Simulation summary

Crystal & Space group & System & Method & R(589 nm) [%] & Real part of the complex refractive index at 589 nm & 589 nm extinction coefficient & Real part of the complex refractive index at 193 nm & 193 nm extinction coefficient \\
\hline
TiRu6Al & No. 25 & - & MGGAC & 66.82 & 4.233 & 4.863 & 0.895 & 2.572 \\
Al5NAs2Sb2 & No. 8 & at 0.5 GPa & PBEsol & 33.11 & 3.664 & 0.399 & 1.145 & 2.428 \\